| formula | case | theory | remark | result |
|---|---|---|---|---|
| methylated amorphous SiO2 (a model of SiOCH), with 2.8 Si-CH3 and 1.4 OH per nm², carrying the product of O-H* + CoCp(CO)2 → O-Co(CO)2* + CpH | reaction Co(CO)2* + H2 → CoH(CO)2* + H* (with that H on an atom that held the fragment), A = 1.45 nm² per cell | r2SCAN+rVV10 | one patch of a glass that a learned potential made; the slab may have a lower form | length of the new H-O bond in the product 0.96 Å; length of the new Co-H bond in the product 1.51 Å |
| OH-terminated a-MoO3 (4.1 OH/nm²) as a model for molybdenum native oxide | reaction Mo(PhEt)2 → C16H19Mo* + H* (by C-H scission; Mo(PhEt)2 = bis(ethylbenzene)molybdenum), A = 1.46 nm² per cell | r2SCAN+rVV10 | one patch of a glass that a learned potential made | length of the new H-O bond in the product 0.96 Å; length of the new C-Mo bond in the product 2.18 Å |
| a-HfO2 (6.7 OH/nm²) | reaction C8H11O2Si* + H2O → C8H12O3Si + H* at a full inhibitor layer of trimethoxy(phenyl)silane (bound by SiPh(OMe)3 + H* → SiC8H11O2* + CH4O; 2.5 per nm²), A = 1.19 nm² per cell | r2SCAN+rVV10 | one patch of a glass that a learned potential made | length of the new H-O bond in the product 0.96 Å |
| bare C54-TiSi2(001) | reaction C2H5O* → C2H4 + OH* at a full inhibitor layer of ethanol (bound by EtOH → C2H5O* + H*; 5.1 per nm²), 1.57 nm² cell | r2SCAN+rVV10 | the slab has a lower form | length of the new H-O bond in the product 0.98 Å |
| Si0.5Ge0.5(100), with OH on each dimer's Si and H on its Ge, on alternate sides of the row | reaction O-H* + RuO4 → O-RuO3(OH)*, 1.22 nm² cell | r2SCAN+rVV10 | one random arrangement of the alloy | length of the new H-O bond in the product 0.97 Å; length of the new Ru-O bond in the product 2.10 Å |
| β-Si3N4(0001) with 6.0 OH and 6.0 NH per nm², carrying the product of O-H* + Mo(PhEt)2 → O-Mo(PhEt)(PhEt·H)* | reaction Mo(PhEt)(PhEt·H)* + H2 → MoH(PhEt)(PhEt·H)* + H* (with that H on an atom that held the fragment), A = 1.50 nm² per cell | r2SCAN+rVV10 | a product has no bond to the surface, and might desorb; other bonds change too; the reference surface relaxed to a lower form; the slab has a lower form; the surface rearranged as it relaxed | length of the new H-O bond in the product 0.99 Å; length of the new Mo-H bond in the product 1.73 Å |
| TiN(111), with a full layer of O in the places of the next N, and H on one O in three, carrying the product of Ru(chd)(CO)3 → Ru(chd)(CO)2* + CO | reaction Ru(chd)(CO)2* + H2 → RuH(chd)(CO)2* + H* (with that H on an atom that held the fragment), A = 0.93 nm² per cell | r2SCAN+rVV10 | other bonds change too | length of the new H-O bond in the product 1.05 Å; length of the new Ru-H bond in the product 1.68 Å |
| hydroxylated monoclinic ZrO2(-111), with 4.5 bridging OH per nm², carrying the product of O-H* + MoO2(acac)2 → O-MoO2(acac)* + Hacac | reaction MoO2(acac)* + H2 → (MoO2(acac)·H2)* (with its H-H bond parted), A = 1.33 nm² per cell | r2SCAN+rVV10 | its electronic state is in doubt | length of the new H-O bond in the product (shorter of two) 0.96 Å; length of the new H-O bond in the product (longer of two) 0.96 Å |
| O-precovered W(110) (θ = 0.5 ML, threefold hollows, 2×1 structure) | reaction RuCp2 → C10H9Ru* + H* (by C-H scission, with the H going to the surface's O; RuCp2 = bis(cyclopentadienyl)ruthenium), A = 1.13 nm² per cell | r2SCAN+rVV10 | - | length of the new H-O bond in the product 1.02 Å |
| wurtzite CoO(0001) with 5.7 bridging OH per nm² (a model of cobalt's native oxide) | reaction Mo(C6H6)2 → C12H11Mo* + H* (by C-H scission), 1.40 nm² cell | r2SCAN+rVV10 | - | length of the new H-O bond in the product 0.98 Å; length of the new C-Co bond in the product 1.94 Å |
| amorphous Ta2O5 with 4.7 OH per nm², carrying the product of O-H* + MoOF4 → O-MoOF3* + HF | reaction MoOF3* + H2 → MoHF3(OH)*, A = 1.27 nm² per cell | r2SCAN+rVV10 | one patch of a glass that a learned potential made; the precursor's own reaction is doubtful; the slab has a lower form | length of the new H-O bond in the product 0.96 Å; length of the new Mo-H bond in the product 1.66 Å |
| Si(100)-(2×1), with one NH2 and one H on each dimer, and every NH2 on the same side of the row | reaction N-H* + MoO2Cl2 → N-MoOCl2(OH)*, 1.18 nm² cell | r2SCAN+rVV10 | other bonds change too | length of the new H-O bond in the product 0.97 Å; length of the new Mo-N bond in the product 2.01 Å |